Simulation summary

## InPOF5 (space group C2/m)
PBEsol results
m_e*: 0.59 m₀

## Na3AsSe4 (space group P-42_1c), (001) biaxial strain, ε = +1.5%
PBEsol results
m_e*: 0.45 m₀

## ZnCd4MgS6 (space group P3m1), (10-10) biaxial strain, ε = -2.4%
PBEsol results
m_e*: 0.16 m₀

## GeSiO4 (space group I41md), -0.5% uniaxial strain along [110]
PBEsol results
m_e*: 0.34 m₀

## SnGeSi14 (space group P-4m2)
LDA results
m_e*: 0.27 m₀

## ordered Rb3Ga0.5Al0.5O3 (space group Cm)
PBE results
m_e*: 0.37 m₀

## K3NaS2O8 (space group P-3m1), at 7.5 GPa
GLLB-SC results
m_e*: 0.57 m₀

## Y2Sc2InN5 (space group R3m), +1% biaxial strain in the (0001) plane
PBEsol results
m_e*: 0.34 m₀

## orthorhombic GeS
rVV10 results
remark: doubtful
m_e*: 0.32 m₀

## ZnPbO2 (space group Pmma), at the lattice parameters of SnZnO2
rVV10 results
m_e*: 0.43 m₀

## ordered Sc0.6In0.4N (space group I4/mmm), +1.5% equibiaxial strain in (110), other strain components zero
PBEsol results
remark: doubtful: the gap is so narrow that the bands may be inverted
m_e*: 0.24 m₀

## MoSeTe (space group Pmmn)
PBE results
remark: doubtful
m_e*: 0.81 m₀

## Al4SeS3 (space group P3m1)
PBEsol+D3(BJ) results
m_e*: 0.50 m₀

## Zn3Cd2MgO6 (space group Cm)
PBEsol results
m_e*: 0.12 m₀

## ordered ZrGe0.5Si0.5O4 (space group I-4)
PBE results
m_e*: 1.55 m₀

## BiNaCs2F6 (space group Fm-3m)
r2SCAN results
m_e*: 1.49 m₀

## CdGeSb2Se5 (space group P3m1), +1% equibiaxial strain in (0001), other strain components zero
rev-vdW-DF2 results
remark: doubtful: the gap is so narrow that the bands may be inverted
m_e*: 0.15 m₀

## ordered Ca0.5Sr0.5HfO3 (space group P4/mmm)
PBE results
m_e*: 0.49 m₀

## CdPb3S4 (space group Pmmm), +2% equibiaxial strain in (001), other strain components zero
PBE results
remark: doubtful: the gap is so narrow that the bands may be inverted
m_e*: 0.24 m₀

## cubic HfO2 (space group Fm-3m)
PBE results
m_e*: 0.85 m₀

## HfGeO4 (space group Cmmm), at the lattice parameters of HfSiO4
PW91 results
m_e*: 0.39 m₀

## proustite Ag3AsS3, (0001) biaxial strain, ε = -1.2%
TPSS results
remark: doubtful
m_e*: 0.46 m₀

## AlLuO3 (space group R32)
r2SCAN results
m_e*: 0.44 m₀

## Al2ScGaO6 (space group R3), (0001) biaxial strain, ε = -1.5%
PBEsol results
m_e*: 0.45 m₀